{"formula": "Pt3Mo", "sg": "Pmmn", "xc": "PBEsol+DMFT", "largest lasting moment of a d shell in the paramagnet [μB]": 0.176, "largest instantaneous moment of a d shell [μB]": 1.794, "mass enhancement of the quasiparticles": 1.079}
{"formula": "PdMoZr2", "sg": "P4/mmm", "xc": "PBEsol+DMFT", "largest lasting moment of a d shell in the paramagnet [μB]": 0.119, "largest instantaneous moment of a d shell [μB]": 1.730, "mass enhancement of the quasiparticles": 1.062}
{"formula": "NiS2", "sg": "Pa-3", "case": "lattice fixed to that of AgS2", "xc": "PBEsol+DMFT", "largest lasting moment of a d shell in the paramagnet [μB]": 0.800, "largest instantaneous moment of a d shell [μB]": 1.222, "mass enhancement of the quasiparticles": 2.630}
{"formula": "AlZn2Mo", "sg": "P4/mmm", "xc": "PBEsol+DMFT", "largest lasting moment of a d shell in the paramagnet [μB]": 0.300, "largest instantaneous moment of a d shell [μB]": 1.705, "mass enhancement of the quasiparticles": 1.222}
{"formula": "B2 AlRu", "sg": "Pm-3m", "case": "(110) in-plane biaxial strain of -1.5%", "xc": "PBEsol+DMFT", "largest lasting moment of a d shell in the paramagnet [μB]": 0.126, "largest instantaneous moment of a d shell [μB]": 1.399, "mass enhancement of the quasiparticles": 1.196}
{"formula": "Mo2Co3Ni", "sg": "P-6m2", "xc": "PBEsol+DMFT", "largest lasting moment of a d shell in the paramagnet [μB]": 0.520, "largest instantaneous moment of a d shell [μB]": 1.758, "mass enhancement of the quasiparticles": 1.834}
{"formula": "B2 RhAl", "sg": "Pm-3m", "case": "-1% uniaxial strain along [110]", "xc": "PBEsol+DMFT", "largest lasting moment of a d shell in the paramagnet [μB]": 0.023, "largest instantaneous moment of a d shell [μB]": 1.119, "mass enhancement of the quasiparticles": 1.072}
{"formula": "Au2NbHf5", "sg": "P-4m2", "xc": "PBEsol+DMFT", "largest lasting moment of a d shell in the paramagnet [μB]": 0.216, "largest instantaneous moment of a d shell [μB]": 1.778, "mass enhancement of the quasiparticles": 1.050}
{"formula": "AlNi2Ti", "sg": "P4/mmm", "xc": "PBEsol+DMFT", "largest lasting moment of a d shell in the paramagnet [μB]": 0.166, "largest instantaneous moment of a d shell [μB]": 1.613, "mass enhancement of the quasiparticles": 1.268}
{"formula": "Al2Rh3Fe", "sg": "P4/mmm", "case": "[100] axis strained by +3%, remaining dimensions unchanged", "xc": "PBEsol+DMFT", "largest lasting moment of a d shell in the paramagnet [μB]": 2.994, "largest instantaneous moment of a d shell [μB]": 3.115}
{"formula": "MnLa2O4", "sg": "I4/mmm", "xc": "PBEsol+DMFT", "remark": "not the ground state", "largest lasting moment of a d shell in the paramagnet [μB]": 4.746, "largest instantaneous moment of a d shell [μB]": 4.773}
{"formula": "NiAu", "sg": "P4/nmm", "case": "at 4 GPa", "xc": "PBEsol+DMFT", "largest lasting moment of a d shell in the paramagnet [μB]": 0.383, "largest instantaneous moment of a d shell [μB]": 1.026, "mass enhancement of the quasiparticles": 2.577}
{"formula": "Pd2AgSn", "sg": "Fm-3m", "xc": "PBEsol+DMFT", "largest lasting moment of a d shell in the paramagnet [μB]": 0.015, "largest instantaneous moment of a d shell [μB]": 0.653, "mass enhancement of the quasiparticles": 1.015}
{"formula": "Al3MnTiHf2", "sg": "P6mm", "case": "under uniaxial strain of +1% in the [11-20] direction", "xc": "PBEsol+DMFT", "largest lasting moment of a d shell in the paramagnet [μB]": 2.067, "largest instantaneous moment of a d shell [μB]": 2.792}
{"formula": "Heusler TiCo2Al", "sg": "Fm-3m", "case": "+1.2% biaxial strain in the (001) plane", "xc": "PBEsol+DMFT", "largest lasting moment of a d shell in the paramagnet [μB]": 0.364, "largest instantaneous moment of a d shell [μB]": 1.582, "mass enhancement of the quasiparticles": 1.698}
{"formula": "Mo3SSe3Te2", "sg": "P3m1", "xc": "PBEsol+DMFT", "largest lasting moment of a d shell in the paramagnet [μB]": 0.134, "largest instantaneous moment of a d shell [μB]": 1.811, "mass enhancement of the quasiparticles": 1.127}
{"formula": "Sc2Ru2Al", "sg": "Immm", "case": "-0.8% biaxial strain in the (001) plane", "xc": "PBEsol+DMFT", "largest lasting moment of a d shell in the paramagnet [μB]": 0.092, "largest instantaneous moment of a d shell [μB]": 1.454, "mass enhancement of the quasiparticles": 1.108}
{"formula": "VFeCoGa", "sg": "F-43m", "case": "+1.6% biaxial strain in the (001) plane", "xc": "PBEsol+DMFT", "largest lasting moment of a d shell in the paramagnet [μB]": 0.579, "largest instantaneous moment of a d shell [μB]": 1.802, "mass enhancement of the quasiparticles": 1.825}
{"formula": "ZnNi2CaSr", "sg": "Imm2", "xc": "PBEsol+DMFT", "largest lasting moment of a d shell in the paramagnet [μB]": 0.047, "largest instantaneous moment of a d shell [μB]": 0.879, "mass enhancement of the quasiparticles": 1.163}
{"formula": "Zr2TiWS8", "sg": "C2/m", "xc": "PBEsol+DMFT", "largest lasting moment of a d shell in the paramagnet [μB]": 0.082, "largest instantaneous moment of a d shell [μB]": 1.472, "mass enhancement of the quasiparticles": 1.026}
{"formula": "ordered MnAs1.5P2.5", "sg": "P1", "xc": "PBEsol+DMFT", "largest lasting moment of a d shell in the paramagnet [μB]": 0.123, "largest instantaneous moment of a d shell [μB]": 1.723, "mass enhancement of the quasiparticles": 1.234}
{"formula": "GaFeGe", "sg": "F-43m", "xc": "PBEsol+DMFT", "largest lasting moment of a d shell in the paramagnet [μB]": 0.647, "largest instantaneous moment of a d shell [μB]": 1.796, "mass enhancement of the quasiparticles": 1.645}
{"formula": "Zn2TaTi", "sg": "P4/mmm", "xc": "PBEsol+DMFT", "largest lasting moment of a d shell in the paramagnet [μB]": 0.494, "largest instantaneous moment of a d shell [μB]": 1.758, "mass enhancement of the quasiparticles": 1.431}
{"formula": "CoAl2", "sg": "Fm-3m", "xc": "PBEsol+DMFT", "largest lasting moment of a d shell in the paramagnet [μB]": 0.135, "largest instantaneous moment of a d shell [μB]": 1.305, "mass enhancement of the quasiparticles": 1.258}
{"formula": "NiPdLaP2", "sg": "I-4m2", "xc": "PBEsol+DMFT", "largest lasting moment of a d shell in the paramagnet [μB]": 0.047, "largest instantaneous moment of a d shell [μB]": 0.966, "mass enhancement of the quasiparticles": 1.144}
{"formula": "Ti2CoGa", "sg": "F-43m", "xc": "PBEsol+DMFT", "largest lasting moment of a d shell in the paramagnet [μB]": 1.023, "largest instantaneous moment of a d shell [μB]": 1.856, "mass enhancement of the quasiparticles": 1.821}
{"formula": "NiCoIn2Sb2", "sg": "R3m", "case": "(10-10) in-plane biaxial strain of +0.5%", "xc": "PBEsol+DMFT", "largest lasting moment of a d shell in the paramagnet [μB]": 0.121, "largest instantaneous moment of a d shell [μB]": 1.355, "mass enhancement of the quasiparticles": 1.240}
{"formula": "Al5CoLa", "sg": "P4/mmm", "xc": "PBEsol+DMFT", "largest lasting moment of a d shell in the paramagnet [μB]": 0.080, "largest instantaneous moment of a d shell [μB]": 1.347, "mass enhancement of the quasiparticles": 1.096}
{"formula": "NiRh2LaB", "sg": "P4/mmm", "xc": "PBEsol+DMFT", "largest lasting moment of a d shell in the paramagnet [μB]": 0.000, "largest instantaneous moment of a d shell [μB]": 1.204, "mass enhancement of the quasiparticles": 1.125}
{"formula": "PbV2", "sg": "I4/mmm", "xc": "PBEsol+DMFT", "largest lasting moment of a d shell in the paramagnet [μB]": 0.268, "largest instantaneous moment of a d shell [μB]": 1.967, "mass enhancement of the quasiparticles": 1.395}
{"formula": "CV2", "sg": "P-3m1", "case": "under uniaxial strain of +1% in the [0001] direction", "xc": "PBEsol+DMFT", "largest lasting moment of a d shell in the paramagnet [μB]": 0.058, "largest instantaneous moment of a d shell [μB]": 1.774, "mass enhancement of the quasiparticles": 1.214}
{"formula": "MgFePt2", "sg": "P4/mmm", "xc": "PBEsol+DMFT", "largest lasting moment of a d shell in the paramagnet [μB]": 2.798, "largest instantaneous moment of a d shell [μB]": 2.951}